Computed values

Crystal & Space group & Case & Method & Remark & Result \\
\hline
germanium (Ge) & Fd$\bar{3}$m, cubic & recoiling Ge atom, 4-fold coordinated by Ge, 144 atoms in the cell, 0 K, knock-on direction ≈3° from [$\bar{1}$$\bar{1}$$\bar{1}$] and 69° from an outward bond vector, Ge atom 4.2 Å ahead and 2.1 Å off that line, one run with recoil energy 9.95 eV & PBEsol on r2SCAN geometries & not checked against measurements & trajectory maximum of E$_{pot}$ − E$_{pot}$(perfect crystal) 6.91 eV \\
CHC(C)O* → CCO* + CH* on Rh(211) precovered with 16.9 O atoms/nm² & - & slab cell with a surface area of 1.07 nm² & optB88-vdW//rev-vdW-DF2 & the same calculation in rev-vdW-DF2 missed its lab check on clean surfaces' barriers; the layer has a lower arrangement that the search missed; the surface itself rearranges; the layer rearranges into a higher form than its reference, and a lower one may exist; may include a further rebuilding of the surface; the layer is metastable & E$_{TS}$(covered) − E$_{TS}$(clean), both relative to the gas phase 1.67 eV \\
oxygen vacancy in amorphous In–Ga–O (In:Ga = 1:5) & - & averaged over samples & HSE06 + transition-state theory with r2SCAN prefactors & a learned potential made the glass; not checked against measurements & trap-limited defect diffusivity at 100 °C as log10(D in cm²/s), E$_{F}$ at the CBM, trapping in charge state 0 -24.6; trap-limited defect diffusivity at 200 °C as log10(D in cm²/s), E$_{F}$ at the CBM, trapping in charge state 0 -19.7; trap-limited defect diffusivity at 300 °C as log10(D in cm²/s), E$_{F}$ at the CBM, trapping in charge state 0 -16.5; trap-limited defect diffusivity at 400 °C as log10(D in cm²/s), E$_{F}$ at the CBM, trapping in charge state 0 -14.2 \\
4H-SiC (space group P6₃mc) in which As replaces 2.78% of the C atoms (1.3×10²¹ cm⁻³) & - & periodic supercell, dopant charge state q = 0, h site next to 4 Si, undoped r2SCAN cell parameters, site point group 3m, SOC not included & r2SCAN & the same calculation in HSE06 missed its lab check; another form is close in energy, and other methods may prefer it & calculated bandgap shift upon doping, measured between the host-like band edges -0.225 eV \\
titanium nitride (TiN) & Fm$\bar{3}$m, cubic & He trapped at a vacancy of Ti, 6-fold N-coordinated He, E$_{f}$(V_Ti) included, relative to He(g) and removed Ti in its elemental phase & PBEsol on rescaled r2SCAN geometries & not checked against measurements & dissolution energy neglecting zero-point vibrations 4.71 eV; ZPE-corrected solution energy (ZPE from r2SCAN) 4.82 eV \\
CH$_{3}$N(CH$_{2}$)CH$_{3}$/W(110) & - & - & RPBE//rev-vdW-DF2 & the same calculation in rev-vdW-DF2 missed its lab check & E$_{f}$ [CH$_{4}$(g)/NH$_{3}$(g)/H$_{2}$(g) reference] 2.98 eV \\
amorphous Ga$_{2}$O$_{3}$ (a-Ga$_{2}$O$_{3}$) & - & Ga atom (neighbours O at 1.83, 1.89, 1.91 and 1.96 Å; nearest metal Ga at 3.00 Å; 1.88 Å from the defect) at an O vacancy (charge +1; the missing O was bonded to 3 Ga; nearest metals Ga at 1.6 Å, Ga at 1.9 Å, Ga at 2.3 Å, Ga at 3.0 Å and Ga at 3.7 Å) & HSE06 on r2SCAN geometries & not checked against measurements; a learned potential made the glass; this method's Ga and In couplings were 30 to 70% too small in two measured radicals; the isotropic part lacks core polarization; this form is never the stable one in HSE06 & Fermi contact term of the ⁶⁹Ga nucleus 348 MHz; principal hyperfine parameter A$_{ii}$(⁶⁹Ga), smallest by absolute value 325 MHz; ⁶⁹Ga hyperfine principal value (intermediate in magnitude) 328 MHz; principal ⁶⁹Ga hyperfine coupling constant of largest magnitude 391 MHz \\
a-SiO$_{2}$ slab with 4.1 surface OH per nm² & - & reaction O-H* + HfCl4 → O-HfCl3* + HCl at a full inhibitor layer of CF3COOH (bound by CF3COOH + OH* → C2O2F3* + H2O; 3.4 per nm²), lateral cell area 1.45 nm², under 10 Pa of gas & transition-state theory on HSE06-D3(BJ)//r2SCAN+rVV10 & not checked against measurements; one patch of a glass that a learned potential made; the slab has a lower form; with estimated vibrations & Arrhenius activation energy of the reaction from the adsorbed state at 250 °C 1.47 eV; log k (base 10, k in s⁻¹) for the surface reaction from the adsorbed state at 250 °C -1.0; log10 of the backward rate constant (s⁻¹) at 250 °C 12.5; log10 γ (γ = reaction probability per collision) at 250 °C -12.9 \\
elementary step CH$_{3}$C(C)C(C)CH$_{2}$* + O* → CH$_{2}$C(C)C(C)CH$_{2}$* + OH* on Ru(0001) & - & - & RPBE//rev-vdW-DF2 & not checked against measurements & reaction energy for separately adsorbed reactants and products 0.90 eV \\
CsCl-type RhAl(110) with one Cl adatom per surface cell & - & in-plane cell area 100 Å² & r2SCAN & - & average interfacial Al-Cl bond length (added atoms to substrate) 2.32 angstrom; average interfacial Rh-Cl bond length (added atoms to substrate) 2.62 angstrom \\
gas-phase encounter complex of MoOF$_{4}$ and Si(CH$_{3}$)(OSiH$_{3}$)$_{3}$ leading to MoO(CH$_{3}$)F$_{3}$ and SiF(OSiH$_{3}$)$_{3}$ & - & singlet; second reactant: a molecular model of a methyl; surface modeled: a low-k organosilicate & ωB97X-D3(BJ) & - & ΔS(298 K, 1 bar) relative to separated reactants -186.6 J/(mol K); additional inter-reactant Mo–O bond distance 2.40 angstrom; Mo–O Mayer BO (additional inter-reactant bond) 0.22; net Hirshfeld charge on the first reactant moiety -0.03 e \\
the first transition state in the aqueous cleavage of the Ti-N bond of Ti(OH)3-NH2 (a cluster model of the oxidised surface of a nitride of Ti) by HF2⁻ & - & 3 further explicit waters, etchant at 1 mol/L, a path on which the metal first binds the new group; at this point: Ti-F forms & ωB97M-V/SMD//B3LYP-D4 & - & Ti–N(leaving group) Wiberg bond index 0.37; IAO net charge q(Ti) of the central atom 1.39 e; IAO-derived partial atomic charge on the N being displaced -0.79 e; Wiberg bond index (WBI) for the incipient Ti–F bond 0.04 \\
[NiCl$_{2}$(H$_{2}$O)$_{4}$]⁰(aq) & - & octahedral, spin multiplicity 3 & ωB97M-V/SMD//B3LYP-D4 with no outer waters & - & IAO net charge q(Ni) 1.31 e; average IAO charge per Cl ligand -0.80 e; average intrinsic atomic orbital (IAO) charge per coordinated water molecule 0.07 e; q$_{IAO}$(most positive H) 0.430 e; integrated spin density on Ni 1.75 \\
isolated Na⁰–Al⁰ atom pair & - & for the lowest-energy unrestricted determinant found & scalar-relativistic r2SCAN & - & ⟨S²⟩ at 0.1 Å 0.00; ⟨S²⟩ at 0.125 Å 0.00; ⟨S²⟩ at 0.15 Å 0.00; ⟨S²⟩ at 0.2 Å 0.00; ⟨S²⟩ at 0.25 Å 0.00; ⟨S²⟩ at 0.3 Å 0.00 \\
Al1 La3 & Pm$\bar{3}$m, cubic & cell and coordinates from the r²SCAN meta-GGA & HSE06 & the lattice has imaginary phonons at 295 K in one or more functionals & average Fermi velocity 4.53 ×10⁵ m/s \\
HF-assisted hydrolysis of the Si–F bond in Si(OSiH$_{3}$)$_{2}$(OH)–F (a cluster model of fluorinated SiO$_{2}$) in aqueous solution & - & 3 added explicit waters, c(etchant) = 1 mol/L, along the associative path & LC-ωPBE-D3(BJ)/SMD//B3LYP-D4 & this method missed its lab check & activation free energy at 25 °C (largest rise from the reactants or any earlier minimum) 78.1 kJ/mol; log10(k$_{Eyring}$/s⁻¹) per bond at 25 °C with 1 mol/L etchant -0.9 \\